Calculated properties

HSE06 predicts that HfRhPt (space group #44) (remark: doubtful: it relaxed to a cell whose proportions differ from the given one's by over 8%) has a density of states within about 0.2 eV of the Fermi energy of 0.470 states/eV per atom and an average band velocity magnitude at EF of 4.787 10⁵ m/s.

HISS predicts that Sr3ZnAl3Si2 (space group #189) (remark: doubtful) has a density of states within about 0.2 eV of the Fermi energy of 0.330 states/eV per atom.

PBEsol gives CaLuRh2 (space group #123) (remark: doubtful) a density of states within about 0.2 eV of the Fermi energy of 0.384 states/eV per atom and an average band velocity magnitude at EF of 6.473 10⁵ m/s.

rSCAN predicts that IrRhCdAl (space group F-43m) has a density of states within about 0.2 eV of the Fermi energy of 0.295 states/eV per atom and an average band velocity magnitude at EF of 7.900 10⁵ m/s.

HISS+SOC predicts that Ti4CuAl3 (space group #156) has a density of states within about 0.2 eV of the Fermi energy of 0.513 states/eV per atom.

MS-B86bl gives Y3CoAl3Sn2 (space group #189) a density of states within about 0.2 eV of the Fermi energy of 0.312 states/eV per atom.

HSE06 predicts that Ta3AsP2 (space group #187) has a density of states within about 0.2 eV of the Fermi energy of 0.118 states/eV per atom, a Voigt–Reuss–Hill shear modulus of 134.9 GPa, an isotropic Young's modulus in the Voigt–Reuss–Hill (VRH) scheme of 333.5 GPa, an elastic modulus C11 of 307.2 GPa, an elastic modulus C12 of 123.4 GPa and an elastic modulus C13 of 156.8 GPa.

r2SCAN+SOC gives TiNb2CN2 (space group #156) (remark: doubtful: the cells may be in different spin or electronic states, so their differences needn't come from the stated change) a density of states within about 0.2 eV of the Fermi energy of 0.448 states/eV per atom.

vdW-DF3-opt2 gives half-Heusler ZnNiSb a density of states within about 0.2 eV of the Fermi energy of 0.387 states/eV per atom and an average band velocity magnitude at EF of 8.239 10⁵ m/s.

LAK gives LaCoZn (space group P-6m2) (on the lattice of LaIrZn) (remark: doubtful: the cells may be in different spin or electronic states, so their differences needn't come from the stated change) a density of states within about 0.2 eV of the Fermi energy of 0.977 states/eV per atom and an average band velocity magnitude at EF of 2.812 10⁵ m/s.

HSE06 gives TaIrRhNi (space group Pmmm) (on the lattice of HfIrRhNi) a density of states within about 0.2 eV of the Fermi energy of 0.182 states/eV per atom, a spin polarization near the Fermi level of -42.02 % and a largest on-site spin moment of 0.794 μ_B.

GFN1-xTB (tight binding) predicts that Si2CGe (space group #115) (at 5 GPa) has a density of states within about 0.2 eV of the Fermi energy of 0.165 states/eV per atom and an average band velocity magnitude at EF of 3.108 10⁵ m/s.

LDA gives V4GaSiN2 (space group #187) a density of states within about 0.2 eV of the Fermi energy of 0.841 states/eV per atom.

PBEsol gives Cu2InSb2 (space group #164) (on the lattice of Zn2InSb2) a density of states within about 0.2 eV of the Fermi energy of 0.463 states/eV per atom, an orientationally averaged unscreened plasma frequency of 5.718 eV, an in-plane Drude plasma frequency of 5.918 eV, a free-carrier plasma energy in the c direction of 5.294 eV, a directionally averaged resistivity–mean free path product of 12.99 10⁻¹⁶ Ω m² and a basal-plane ρλ of 12.10 10⁻¹⁶ Ω m².

r2SCAN gives LaIrP (space group #194) (remark: doubtful: the average over energy may be far from the value at the Fermi level itself, and can even change the other way) a density of states within about 0.2 eV of the Fermi energy of 0.795 states/eV per atom.

HSE06 predicts that TiGe2 (space group #180) has a density of states within about 0.2 eV of the Fermi energy of 0.358 states/eV per atom.

rev-vdW-DF2 predicts that Pt2Ni2GeSi (space group P4mm) has a density of states within about 0.2 eV of the Fermi energy of 0.142 states/eV per atom.

HSE06 predicts that Hf2GaC (space group R-3m) has a density of states within about 0.2 eV of the Fermi energy of 0.230 states/eV per atom and an average band velocity magnitude at EF of 7.389 10⁵ m/s.

r2SCAN gives ZnNiH3 (space group #221) a density of states within about 0.2 eV of the Fermi energy of 0.227 states/eV per atom.

HSE06 predicts that GaAl3N3As (space group #38) (on the lattice of GaAl3N3P) has a density of states within about 0.2 eV of the Fermi energy of 0.047 states/eV per atom.

rMS-RPBEl predicts that LaScPt2Zn (space group #119) (-3% biaxial strain in the (001) plane) has a density of states within about 0.2 eV of the Fermi energy of 0.642 states/eV per atom, an elastic strain energy of 17.36 meV per atom and a ⟨σ∥⟩ (tension positive) of -4.439 GPa.

LDA predicts that RuAg4 (space group R-3m) has a density of states within about 0.2 eV of the Fermi energy of 0.830 states/eV per atom and a largest on-site spin moment of 0.000 μ_B.

rev-vdW-DF2 gives MoN (space group #194) (-0.5% uniaxial strain along [0001]) a density of states within about 0.2 eV of the Fermi energy of 0.387 states/eV per atom, an elastic strain energy of 0.563 meV per atom and a tension-positive uniaxial stress of -3.277 GPa.

SCAN gives Nb2V3Fe (space group R-3m) (+1.5% biaxial strain in the (0001) plane) a density of states within about 0.2 eV of the Fermi energy of 0.815 states/eV per atom.